Simulation summary

Within r2SCAN with a full core hole, the mean spectrum of 8 random O atoms in low-density a-InGaZnO₄ (ρ = 5.24 g/cm³) (melt-quench model no. 7, without defects, 1 eV smearing, energy calibration from the experimental ZnO peak position) (remark: not checked against measurements; a learned potential made the glass) is found to have an oxygen K-shell absorption cross-section σ at the spectrum's only peak of 1.02 Mb.